Computed values

Formula	Symmetry	Case	Functional	Remark	Work function [eV]
InTi5	#38	(010)-oriented surface, 5.9 Å thick film	r²SCAN+D3(BJ)	doubtful: the cells may differ in a second way, such as a distortion that only some of them made, so their differences needn't come from the stated change	3.9